formula, symmetry, system, functional, remark, result
Nd3Fe5O12, Ia-3d, -, r2SCAN+U, 4f moments left out, largest atomic moment 3.99 μB; magnetisation 0.23 T; lead of parallel spins over the best other order -193 meV per magnetic atom
Ga23Si2As12P11 (11-4), Cm, -, DFT-r2SCAN, -, surface energy 0.81 J/m2
Hf2TiSnO8, P2, H_i defect, "the study of a defect (r2SCAN, against HSE06's band edges)", -, "defect's formation energy in mid-gap, under the growth that favours it 0.06 eV"
ScAg3Hg2 (100), P2_1/m, -, DFT-r2SCAN, -, work function 3.95 eV
TmRhGe (010), Pnma, -, RPBE, -, adsorption energy of C by RPBE 2.11 eV
Bi2O2S (010), Pnnm, -, r2SCAN+rVV10, -, ionization energy 5.70 eV
BeSi2C3, P63/mmc, -, DFT-r2SCAN, -, energy of formation 0.05 eV/atom
Cs2GeSe3, C2/m, -, r2SCAN+rVV10, -, net moment 0.00 μB/atom